Calculated properties

crystal & system & functional & remark & principal ⁷⁵As hyperfine value (smallest in size) [MHz] & principal ⁷⁵As hyperfine value (middle in size) [MHz] & principal ⁷⁵As hyperfine value (largest in size) [MHz] \\
\hline
zinc blende GaAs & (Se$_\text{As}$ + H$_\text{i}$) complex, charge +1, spin 1/2, about C3v symmetry, nucleus: As with 4 Ga at 2.42 to 2.45 Å, 4.61 Å from the atom with the most spin, mean of 3 alike & HSE06 & this charge is never the stable one; the isotropic part lacks core polarization; in a test radical the isotropic part was over 25% off the all-electron value & 4.79 & 7.40 & 42.9 \\